Computed values

- C5FeSe5 (C2/c, #15): rVV10 frequency of the lowest Γ-point optical mode (negative values denote imaginary frequencies) 18.99 1/cm
- ordered Cd0.4Hg0.6S (R3m, #160), -1.2% uniaxial strain along [1-100]: DFT-PBEsol E_strained − E_unstrained 0.544 meV/atom, uniaxial stress σ (positive in tension) -0.538 GPa
- SnPb5S3Te3 (P3m1, #156), +1.2% uniaxial strain along [0001]: DFT-HSE06 cell parameter a 4.373 Å, lattice constant c 21.77 Å, D_calc 7.523 g/cc, mean nearest-neighbour distance 3.071 Å, smallest first-neighbour distance of tin 2.925 Å, longest Sn–neighbour distance in the first coordination sphere 3.185 Å
- CaYSeS (P4mm): DFT-HSE06 DOS within ~0.2 eV of EF 0.251 states/eV per atom
- LuYC3N6 (Cm, #8): DFT-PBEsol optical transition energy (median) 6.552 eV
- TaCu (R-3m): ADP (force field) (remark: doubtful: it relaxed to a cell whose proportions differ from the given one's by over 8%; without LO-TO splitting) maximum zone-center phonon frequency (no LO-TO splitting) 264 1/cm
- GeCrF6 (R-3): DFT-PBEsol DOS within ~0.2 eV of EF 0.296 states/eV per atom, spin polarization P close to the Fermi level 99.39 %, polycrystalline shear modulus in the Voigt-Reuss-Hill approximation 17.76 GPa, Hill-averaged Young's modulus 40.75 GPa, stiffness matrix element C11 37.60 GPa, stiffness matrix element C12 -6.04 GPa
- V2TaS4Se2 (P3m1, #156): rev-vdW-DF2 D_calc 5.459 g/cc, mean nearest-neighbour distance 2.446 Å, cell parameter a 3.268 Å, lattice constant c 18.71 Å, avg. NN distance at the V site (6 neighbors) 2.383 Å
- Mn2Ge (P63/mmc, #194), +1.5% biaxial strain in the (0001) plane: DFT-PBEsol average volume per atom 12.5 Å³ per atom
- SrGeF (R-3m, #166), +6.75% shear strain between [1-100] and [11-20]: DFT-r2SCAN hole eff. mass (directional harmonic avg.) 0.803 m_e, E_strained − E_unstrained 11.15 meV/atom, σ_shear 2.523 GPa
- PtIr3Nb4 (P2/m, #10), at 5 GPa: DFT-PBEsol DOS within ~0.2 eV of EF 0.786 states/eV per atom
- Ba4SbAsBr2 (I-4m2, #119): DFT-PBEsol polycrystalline shear modulus in the Voigt-Reuss-Hill approximation 15.89 GPa, Hill-averaged Young's modulus 39.78 GPa, stiffness matrix element C11 75.38 GPa, stiffness matrix element C12 8.38 GPa, stiffness matrix element C13 8.54 GPa
- SnInNaTe4 (I-4, #82): DFT-PBEsol (remark: doubtful) hole eff. mass (directional harmonic avg.) 0.346 m_e
- C6H16Al2Cl4N2 (P-1, #2), +0.5% uniaxial strain along [010]: HSE06+BSE lowest direct exciton binding energy 1.713 eV, lowest bright exciton energy 5.814 eV, RI at 589 nm (incl. excitons) 1.693
- PbLa3N2 (I4/mmm, #139), on the lattice of La3SnN2: DFT-r2SCAN DOS within ~0.2 eV of EF 0.501 states/eV per atom
- Al5Pt2Nb (I4/mmm, #139): RPA@r²SCAN E_form -0.66 eV/atom
- Al4AgCu3O8 (R-3m, #166): AM05 effective mass of electrons 0.64 m_e
- ordered LaCuAl0.5Ga2.5 (Amm2, #38): r²SCAN+D3(BJ)-ATM average volume per atom 18.9 Å³ per atom
- Au3ZrS4 (P-43m, #215): DFT-r2SCAN calculated E_gap 0.00 eV
- Al2LiB6 (P6/mmm, #191): SCAN average volume per atom 8.3 Å³ per atom
- BiBa2Br (R-3m, #166): WC calculated E_gap 0.89 eV
- Ti2MgC (R3m, #160): DFT-PBEsol E_form -0.51 eV/atom
- Co5Pt4Ni (P3m1): EAM (force field) frequency of the lowest Γ-point optical mode (negative values denote imaginary frequencies) 30.41 1/cm
- PdFe3 (Immm, #71): DFT (LDA) DOS within ~0.2 eV of EF 0.860 states/eV per atom, average band velocity magnitude at EF 3.190 10⁵ m/s, spin polarization P close to the Fermi level -56.55 %, largest single-site spin moment (m_max) 2.673 Bohr magnetons